Computed values

r2SCAN gives one Cl atom captured by the C monovacancy in AlTa$_2$C [P6$_3$/mmc] (Cl adjacent to 6 Ta and 6 C, including the cost of creating the C vacancy, relative to gas-phase Cl$_2$ and pure carbon) (remark: not checked against measurements; a site further from the vacancy may bind it more) a solution energy E$_{sol}$ excluding zero-point energy of 5.46 eV and a ZPE-corrected solution energy of 5.51 eV.
HISS + one-dimensional multiphonon theory with HSE06 coupling predicts that a Pd substitutional on In in bixbyite In$_2$O$_3$ (6-coordinate In site, mean In–O bond length 2.18 Å, spin-only moments 0 μB (charge +1) and 1 μB (charge 0)) (remark: the carrier changes its orbital on the way; the host also self-traps holes; such values missed their lab check badly, and real capture can be far faster) has a hole capture cross section by direct multiphonon emission at room temperature for the defect in charge state 0 of 7.2e-19 cm².